| formula | symmetry | case | method | remark | result |
|---|---|---|---|---|---|
| WVS3Se | P3m1, trigonal | - | PBE+D3(BJ) | - | total magnetic moment per atom 0.1 μB/atom |
| Li2NbBiO6 | R3, rhombohedral | biaxial ε∥ = +4.5%, (0001) plane | optB88-vdW | - | computed band-gap energy 0.9 eV |
| WMo | Ama2, orthorhombic | - | DFT (LDA) | doubtful | DOS within ~0.2 eV of EF 0.438 states/eV per atom |
| Pt3S2Se4 | C2/m, monoclinic | biaxial ε∥ = -2.4%, (001) plane | PET-MAD-S 1.6+D3(BJ) (machine-learned potential) | - | strain energy per atom 10.77 meV per atom; average in-plane stress (tensile positive) -3.376 GPa |